{"compound": "CaSn2Te3", "system": "(001) film, about 13 Å thick ({110} on the underlying cubic axes), with S for the outermost Te", "method": "HISS", "calculated E_g (direct) [eV]": 1.218}
{"compound": "ScNiAl4", "space_group": "P21/m", "system": "Ga substituting for Al (4-fold site), 1 in 16", "method": "r2SCAN+SOC", "average DOS within approximately ±0.4 eV of the Fermi level [states/eV per atom]": 0.300}